{"compound": "Sc2TiVO6", "space_group": "R3, rhombohedral", "method": "HSE06", "remark": "not the ground state", "calculated largest spacing between adjacent energy levels near the Fermi level [eV]": 1.615, "calculated E_gap (HOMO-LUMO) [eV]": 1.615, "largest single-site spin moment (m_max) [μB]": 2.223}
{"compound": "Hf2Zr3N4", "space_group": "P-3m1", "method": "HISS", "calculated band gap [eV]": 0.00}
{"compound": "Hf2VS4Se2", "space_group": "P-3m1, trigonal", "system": "Hf(V)^0, 36-atom simulation cell, with respect to the elemental phases", "method": "rVV10", "formation energy [eV]": -1.88}
{"compound": "Ga4SnSb2Te", "space_group": "I-42m, tetragonal", "system": "I(Te), 1 of 4 replaced", "method": "r2SCAN+D3(BJ)+SOC", "remark": "doubtful: it includes the strain energy of another functional's geometry", "substitutional energy [eV]": 0.94}